## MnYCsBr6 (P312, trigonal), (11-20) surface, 3.5-Å-thick slab
LDA+U+SOC results
net magnetic moment: 0.56 μB per atom

## Ti5Hf2C2N5 (P-1), O substituting for N (next to 6 Ti), 1 in 10
HSE06 results
density of states within about 0.4 eV of the Fermi level: 0.252 states/eV per atom

## La2Pt4InSi3 (C222)
PBEsol results
density of states within about 0.4 eV of the Fermi level: 0.535 states/eV per atom

## VZnInF6 (P312, trigonal)
PBEsol results
lowest optical phonon at the zone centre (negative if imaginary): -729.2 cm⁻¹

## ordered Ba0.5Sr1.5Zn (P4mm, tetragonal)
PET-OMat-S (machine-learned potential) results
lowest optical phonon at the zone centre (negative if imaginary): 29.68 cm⁻¹

## Al4Ti3C6 (R-3m), Zr substituting for Ti (site 2 of 2), 1 in 12
r2SCAN results
substitution energy: -0.11 eV

## MoTe2 (P-6m2), As substituting for Te (site 2 of 3), 2.38% As
rVV10 results
remark: doubtful: the moment doesn't fit the electron count, so bands are partly filled on this k-mesh
net spin moment of the cell: 0.775 μB
largest spin moment on one atom: 0.098 μB

## PdAl (P213)
PBEsol results
formation energy: -0.94 eV per atom
measured: PdAl (phase not stated): formation enthalpy = -180 kJ/mol